Relaxed structures from a DFT study of interstitial Cu at the In core of the Lomer edge dislocation in InP (F-43m)

They can include metastable forms and reference structures, such as a clean host or a free molecule. Learned potentials proposed many of the starting structures, and made any amorphous part.

The defect in the dipole's cell (CuIn280P280, charge +2, net moment 1 μB), relaxed in r2SCAN:
561
Lattice="20.6708 -20.9767 -2.0937 20.6722 20.9767 2.0832 0 0 16.707" pbc="T T T"
In 20.701 -18.766 -0.003
P 22.857 -17.258 -0.004
P 18.727 -17.214 -0.003
In 21.26 -12.774 -0.004
In 25.397 -12.807 -0.005
In 17.209 -12.661 -0.003
In 13.129 -12.462 -0.002
P 23.345 -11.266 -0.005
P 27.552 -11.35 -0.005
P 19.274 -11.201 -0.003
P 11.017 -11.11 -0.001
P 15.231 -11.111 -0.002
In 8.917 -6.954 0
In 13.092 -6.964 -0.001
In 17.194 -6.803 -0.004
In 21.206 -6.747 -0.004
In 25.359 -6.74 -0.005
In 29.582 -6.654 -0.005
In 33.801 -6.653 -0.006
P 11.01 -5.585 0
P 6.922 -5.444 0.001
P 15.058 -5.375 -0.002
P 19.127 -5.212 -0.003
P 23.234 -5.227 -0.004
P 27.413 -5.178 -0.005
P 35.968 -5.178 -0.007
P 31.691 -5.064 -0.006
Cu 13.541 -3.501 0
In 9.55 -1.285 0.002
In 12.283 -1.057 -0.001
In 16.312 -0.854 -0.002
In 1.555 -0.769 0.002
In 5.693 -0.845 0.001
In 20.48 -0.765 -0.003
In 24.688 -0.738 -0.004
In 28.968 -0.652 -0.005
In 34.416 -0.652 -0.007
In 38.695 -0.739 -0.008
P 20.228 -20.21 2.085
In 19.002 -15.75 2.085
In 23.122 -15.783 2.084
P 21.107 -14.25 2.084
P 25.281 -14.317 2.083
P 17.116 -14.089 2.086
In 23.364 -9.765 2.084
In 27.548 -9.799 2.084
In 11.012 -9.713 2.086
In 15.221 -9.717 2.086
In 19.288 -9.748 2.078
P 8.912 -8.343 2.092
P 13.121 -8.349 2.089
P 25.448 -8.259 2.084
P 17.25 -8.238 2.076
P 21.309 -8.221 2.084
P 29.619 -8.208 2.083
In 10.996 -4.195 2.101
In 7.019 -4.036 2.093
In 18.928 -3.764 2.095
In 23.027 -3.743 2.086
In 27.266 -3.666 2.083
In 36.121 -3.666 2.082
In 31.693 -3.514 2.083
P 9.069 -2.629 2.092
P 12.951 -2.617 2.054
P 5.243 -2.278 2.091
P 16.817 -2.261 2.101
P 20.894 -2.214 2.087
P 25.05 -2.208 2.084
P 38.336 -2.209 2.081
P 29.365 -2.119 2.083
P 34.02 -2.119 2.082
In 8.51 2.011 2.09
In 13.533 2.039 2.093
In 4.209 2.186 2.09
In 17.833 2.186 2.084
In 22.013 2.213 2.086
In 26.103 2.246 2.085
In 37.282 2.245 2.081
In 29.916 2.753 2.083
In 33.469 2.753 2.082
P 11.023 3.214 2.087
P 6.465 3.606 2.089
P 15.584 3.616 2.088
P 19.854 3.716 2.084
P 23.987 3.764 2.085
P 27.809 4.066 2.083
P 35.576 4.066 2.082
P 31.693 4.467 2.083
In 8.944 8.014 2.089
In 13.098 8.016 2.088
In 17.315 8.173 2.087
In 21.45 8.201 2.086
In 25.5 8.32 2.084
In 29.577 8.515 2.083
P 11.02 9.608 2.088
P 15.159 9.628 2.087
P 19.366 9.71 2.087
P 23.431 9.773 2.085
P 27.478 9.868 2.084
In 25.506 14.133 2.085
In 17.352 14.237 2.087
In 21.503 14.229 2.086
P 19.473 15.749 2.086
P 23.581 15.745 2.085
In 15.072 -4.024 2.225
In 20.702 -18.766 4.173
P 22.859 -17.26 4.172
P 18.728 -17.214 4.173
In 21.259 -12.772 4.169
In 25.398 -12.808 4.172
In 17.211 -12.659 4.174
In 13.13 -12.46 4.175
P 27.553 -11.351 4.172
P 23.346 -11.267 4.172
P 19.275 -11.197 4.167
P 11.019 -11.108 4.176
P 15.233 -11.11 4.175
In 13.076 -6.965 4.183
In 8.928 -6.946 4.181
In 17.212 -6.85 4.184
In 21.211 -6.748 4.175
In 25.362 -6.741 4.173
In 29.583 -6.654 4.172
In 33.802 -6.653 4.171
P 11.014 -5.575 4.189
P 15.099 -5.484 4.236
P 6.928 -5.441 4.184
P 19.129 -5.231 4.178
P 23.24 -5.228 4.174
P 27.415 -5.178 4.172
P 35.969 -5.178 4.17
P 31.692 -5.063 4.171
In 9.617 -1.27 4.167
In 12.384 -1.212 4.184
In 1.562 -0.768 4.179
In 5.713 -0.843 4.178
In 16.339 -0.826 4.193
In 20.486 -0.763 4.178
In 24.691 -0.738 4.173
In 28.97 -0.652 4.172
In 34.417 -0.652 4.17
In 38.697 -0.739 4.169
P 7.95 0.605 4.176
P 14.106 0.61 4.166
P 3.751 0.74 4.178
P 18.301 0.75 4.177
P 22.489 0.77 4.174
P 26.701 0.825 4.173
P 36.685 0.825 4.169
P 30.577 1.373 4.171
P 32.809 1.372 4.171
In 11.022 4.816 4.178
In 6.657 5.104 4.178
In 15.386 5.111 4.179
In 19.59 5.193 4.173
In 23.71 5.228 4.174
In 27.693 5.498 4.172
In 35.69 5.498 4.17
In 31.692 5.818 4.171
P 8.92 6.444 4.177
P 13.122 6.446 4.176
P 17.432 6.662 4.176
P 21.604 6.725 4.173
P 25.595 6.89 4.173
P 29.586 7.127 4.172
P 33.797 7.128 4.171
In 11.02 11.171 4.177
In 15.164 11.179 4.176
In 19.346 11.212 4.176
In 23.411 11.216 4.174
In 27.483 11.264 4.174
P 17.261 12.718 4.176
P 25.441 12.719 4.175
P 13.092 12.769 4.176
P 21.397 12.753 4.175
In 19.691 17.233 4.175
In 23.801 17.205 4.175
P 21.828 18.755 4.174
P 20.228 -20.209 6.262
In 23.123 -15.784 6.259
In 19.004 -15.75 6.261
P 25.283 -14.319 6.26
P 21.108 -14.25 6.258
P 17.118 -14.088 6.262
In 19.304 -9.765 6.264
In 23.369 -9.766 6.261
In 27.551 -9.8 6.26
In 11.012 -9.716 6.268
In 15.224 -9.715 6.264
P 13.119 -8.354 6.272
P 8.914 -8.343 6.269
P 17.272 -8.266 6.269
P 25.453 -8.26 6.261
P 21.316 -8.225 6.262
P 29.621 -8.208 6.26
In 11.021 -4.167 6.271
In 7.042 -4.018 6.267
In 14.998 -4.008 6.287
In 18.911 -3.767 6.267
In 23.024 -3.743 6.262
In 27.266 -3.666 6.26
In 36.122 -3.666 6.258
In 31.694 -3.513 6.259
P 9.086 -2.601 6.268
P 12.956 -2.599 6.252
P 5.25 -2.275 6.267
P 16.797 -2.276 6.267
P 20.886 -2.221 6.263
P 25.049 -2.209 6.261
P 38.338 -2.209 6.258
P 29.365 -2.119 6.26
P 34.022 -2.119 6.259
In 8.514 2.009 6.266
In 13.529 2.012 6.265
In 4.211 2.185 6.266
In 17.834 2.193 6.266
In 22.013 2.214 6.263
In 26.103 2.245 6.261
In 37.283 2.245 6.257
In 29.917 2.753 6.259
In 33.469 2.753 6.259
P 11.023 3.21 6.264
P 6.467 3.604 6.264
P 15.575 3.604 6.262
P 19.857 3.721 6.263
P 23.987 3.764 6.262
P 27.81 4.066 6.26
P 35.577 4.066 6.258
P 31.693 4.467 6.259
In 8.944 8.013 6.265
In 13.098 8.015 6.265
In 17.315 8.171 6.265
In 21.45 8.2 6.262
In 25.501 8.32 6.262
In 29.579 8.516 6.26
P 11.02 9.607 6.265
P 15.159 9.628 6.264
P 19.365 9.71 6.264
P 23.431 9.772 6.262
P 27.479 9.867 6.262
In 25.512 14.136 6.265
In 17.354 14.237 6.264
In 21.505 14.23 6.263
P 19.475 15.749 6.263
P 23.584 15.746 6.263
P 22.858 -17.257 8.35
In 21.267 -12.781 8.349
In 25.4 -12.809 8.348
P 27.555 -11.351 8.348
P 23.349 -11.269 8.349
In 21.21 -6.748 8.35
In 25.362 -6.74 8.349
In 29.584 -6.654 8.348
In 33.803 -6.653 8.347
P 23.239 -5.229 8.35
P 27.416 -5.178 8.348
P 35.97 -5.178 8.347
P 31.693 -5.063 8.348
In 24.69 -0.738 8.349
In 28.97 -0.652 8.348
In 34.417 -0.652 8.347
In 38.698 -0.738 8.346
P 26.701 0.825 8.35
P 36.686 0.826 8.346
P 30.577 1.373 8.348
P 32.81 1.373 8.348
In 27.693 5.498 8.348
In 35.691 5.498 8.346
In 31.693 5.818 8.347
P 25.596 6.889 8.349
P 29.586 7.126 8.347
P 33.799 7.128 8.346
In 20.702 -18.765 8.35
P 18.728 -17.213 8.35
In 17.212 -12.661 8.351
In 13.131 -12.462 8.352
P 19.284 -11.211 8.35
P 11.016 -11.116 8.353
P 15.233 -11.114 8.351
In 8.937 -6.939 8.354
In 13.094 -6.945 8.352
In 17.198 -6.836 8.35
P 11.02 -5.569 8.353
P 6.936 -5.434 8.355
P 15.103 -5.446 8.351
P 19.129 -5.232 8.35
In 9.636 -1.244 8.355
In 12.402 -1.248 8.351
In 1.562 -0.767 8.355
In 5.715 -0.84 8.355
In 16.328 -0.833 8.351
In 20.483 -0.765 8.351
P 7.944 0.61 8.354
P 14.097 0.606 8.352
P 3.75 0.741 8.355
P 18.294 0.743 8.351
P 22.487 0.768 8.35
In 11.023 4.813 8.353
In 6.659 5.1 8.354
In 15.382 5.102 8.352
In 19.591 5.197 8.351
In 23.711 5.228 8.35
P 8.921 6.442 8.353
P 13.122 6.444 8.353
P 17.428 6.658 8.352
P 21.605 6.726 8.351
In 11.022 11.171 8.353
In 15.165 11.179 8.352
In 19.347 11.212 8.352
In 23.413 11.217 8.352
In 27.485 11.265 8.351
P 17.262 12.718 8.352
P 25.443 12.719 8.353
P 13.093 12.769 8.353
P 21.398 12.753 8.351
In 19.695 17.234 8.351
In 23.808 17.209 8.351
P 21.832 18.756 8.35
P 20.229 -20.209 10.438
In 23.122 -15.783 10.439
In 19.004 -15.75 10.439
P 25.282 -14.317 10.438
P 21.108 -14.249 10.442
P 17.118 -14.088 10.44
In 19.304 -9.765 10.436
In 23.369 -9.767 10.437
In 27.551 -9.8 10.437
In 11.012 -9.716 10.438
In 15.224 -9.715 10.438
P 13.119 -8.354 10.433
P 8.914 -8.343 10.439
P 17.272 -8.266 10.431
P 25.453 -8.26 10.437
P 21.316 -8.225 10.437
P 29.621 -8.208 10.436
In 11.019 -4.168 10.436
In 7.041 -4.019 10.443
In 14.997 -4.007 10.415
In 18.911 -3.767 10.434
In 23.023 -3.743 10.437
In 27.266 -3.666 10.437
In 36.122 -3.666 10.435
In 31.694 -3.513 10.436
P 9.085 -2.602 10.441
P 5.25 -2.275 10.443
P 16.797 -2.276 10.435
P 20.886 -2.22 10.438
P 25.049 -2.209 10.438
P 38.339 -2.209 10.434
P 29.365 -2.119 10.437
P 34.022 -2.119 10.435
In 8.514 2.01 10.442
In 13.528 2.011 10.439
In 4.21 2.187 10.443
In 17.834 2.193 10.436
In 22.013 2.214 10.438
In 26.104 2.246 10.438
In 37.283 2.246 10.434
In 29.917 2.754 10.436
In 33.47 2.754 10.436
P 11.023 3.21 10.442
P 6.467 3.604 10.444
P 15.575 3.604 10.442
P 19.857 3.721 10.438
P 23.987 3.764 10.438
P 27.81 4.066 10.437
P 35.577 4.067 10.435
P 31.694 4.468 10.436
In 8.945 8.012 10.441
In 13.098 8.015 10.44
In 17.315 8.171 10.439
In 21.45 8.2 10.44
In 25.5 8.319 10.438
In 29.575 8.511 10.437
P 11.021 9.607 10.441
P 15.16 9.628 10.44
P 19.365 9.709 10.44
P 23.431 9.771 10.439
P 27.478 9.865 10.438
In 25.52 14.142 10.439
In 17.355 14.238 10.44
In 21.508 14.231 10.439
P 19.477 15.749 10.439
P 23.587 15.747 10.439
P 12.954 -2.599 10.451
In 20.701 -18.766 12.527
P 22.858 -17.259 12.527
P 18.727 -17.214 12.527
In 21.259 -12.773 12.53
In 25.398 -12.807 12.526
In 17.211 -12.659 12.528
In 13.13 -12.46 12.529
P 27.552 -11.35 12.525
P 23.346 -11.266 12.526
P 19.275 -11.197 12.534
P 11.019 -11.108 12.53
P 15.233 -11.11 12.528
In 13.076 -6.964 12.521
In 8.928 -6.946 12.526
In 17.211 -6.85 12.515
In 21.211 -6.748 12.524
In 25.362 -6.741 12.525
In 29.583 -6.654 12.525
In 33.802 -6.653 12.524
P 11.013 -5.575 12.519
P 15.098 -5.483 12.466
P 6.928 -5.441 12.526
P 19.129 -5.231 12.523
P 23.239 -5.228 12.525
P 27.415 -5.178 12.525
P 35.969 -5.178 12.523
P 31.692 -5.063 12.524
In 9.616 -1.273 12.543
In 12.386 -1.215 12.52
In 1.562 -0.768 12.532
In 5.714 -0.842 12.531
In 16.339 -0.826 12.51
In 20.486 -0.763 12.523
In 24.691 -0.738 12.526
In 28.97 -0.652 12.525
In 34.417 -0.652 12.524
In 38.698 -0.739 12.522
P 7.951 0.605 12.533
P 14.105 0.609 12.538
P 3.751 0.741 12.531
P 18.301 0.75 12.525
P 22.489 0.77 12.526
P 26.702 0.826 12.526
P 36.686 0.826 12.522
P 30.577 1.373 12.524
P 32.81 1.373 12.524
In 11.022 4.816 12.528
In 6.658 5.103 12.531
In 15.386 5.111 12.525
In 19.59 5.192 12.529
In 23.71 5.228 12.527
In 27.693 5.497 12.526
In 35.691 5.498 12.524
In 31.693 5.818 12.525
P 8.92 6.444 12.53
P 13.122 6.446 12.529
P 17.432 6.662 12.528
P 21.604 6.724 12.528
P 25.595 6.888 12.526
P 29.586 7.126 12.527
P 33.798 7.128 12.525
In 11.022 11.171 12.529
In 15.165 11.179 12.528
In 19.347 11.212 12.528
In 23.413 11.217 12.526
In 27.486 11.265 12.524
P 17.262 12.718 12.528
P 25.443 12.72 12.524
P 13.093 12.769 12.529
P 21.398 12.753 12.527
In 19.695 17.234 12.528
In 23.808 17.208 12.527
P 21.832 18.756 12.527
In 15.071 -4.024 14.479
P 20.224 -20.209 14.616
In 19.003 -15.751 14.616
In 23.122 -15.784 14.615
P 21.107 -14.25 14.616
P 25.282 -14.317 14.614
P 17.117 -14.089 14.616
In 23.364 -9.765 14.614
In 27.548 -9.799 14.614
In 11.012 -9.713 14.619
In 15.221 -9.716 14.616
In 19.288 -9.749 14.622
P 8.912 -8.343 14.615
P 13.121 -8.348 14.615
P 25.448 -8.259 14.614
P 17.25 -8.238 14.625
P 21.309 -8.221 14.615
P 29.619 -8.208 14.613
In 10.995 -4.195 14.607
In 7.017 -4.036 14.617
In 18.927 -3.764 14.605
In 23.027 -3.743 14.613
In 27.266 -3.666 14.614
In 36.121 -3.666 14.612
In 31.693 -3.514 14.613
P 9.068 -2.629 14.619
P 5.242 -2.277 14.618
P 16.816 -2.261 14.602
P 20.894 -2.214 14.614
P 25.05 -2.208 14.615
P 38.336 -2.209 14.611
P 29.365 -2.119 14.614
P 34.02 -2.119 14.612
In 8.511 2.01 14.619
In 13.533 2.039 14.611
In 4.209 2.186 14.62
In 17.832 2.186 14.619
In 22.013 2.213 14.615
In 26.103 2.245 14.615
In 37.282 2.245 14.611
In 29.917 2.753 14.613
In 33.469 2.753 14.613
P 11.023 3.214 14.619
P 6.465 3.605 14.619
P 15.584 3.616 14.616
P 19.854 3.716 14.618
P 23.986 3.764 14.616
P 27.809 4.066 14.614
P 35.576 4.066 14.612
P 31.693 4.467 14.613
In 8.944 8.014 14.618
In 13.098 8.016 14.617
In 17.315 8.173 14.616
In 21.45 8.2 14.616
In 25.501 8.319 14.614
In 29.579 8.516 14.614
P 11.021 9.607 14.618
P 15.16 9.628 14.617
P 19.366 9.71 14.616
P 23.432 9.772 14.614
P 27.479 9.867 14.613
In 25.512 14.136 14.613
In 17.354 14.237 14.617
In 21.505 14.23 14.615
P 19.475 15.749 14.616
P 23.583 15.746 14.614
P 12.951 -2.618 14.653
P 7.921 0.615 16.708
P 14.116 0.639 16.706
P 3.739 0.743 16.709
P 18.279 0.728 16.705
P 22.484 0.768 16.704
P 26.699 0.825 16.703
P 36.683 0.825 16.699
P 30.576 1.373 16.701
P 32.809 1.372 16.701
In 11.023 4.819 16.707
In 6.657 5.104 16.708
In 15.386 5.112 16.706
In 19.591 5.195 16.705
In 23.711 5.228 16.704
In 27.693 5.498 16.702
In 35.69 5.498 16.7
In 31.692 5.818 16.701
P 8.92 6.445 16.707
P 13.123 6.448 16.706
P 17.433 6.664 16.705
P 21.605 6.726 16.704
P 25.596 6.89 16.703
P 29.586 7.127 16.702
P 33.797 7.128 16.7
In 11.021 11.171 16.707
In 15.164 11.179 16.706
In 19.346 11.212 16.705
In 23.411 11.216 16.703
In 27.483 11.264 16.701
P 17.261 12.718 16.705
P 25.441 12.719 16.702
P 13.092 12.769 16.706
P 21.397 12.753 16.704
In 19.691 17.233 16.704
In 23.801 17.206 16.703
P 21.827 18.756 16.703
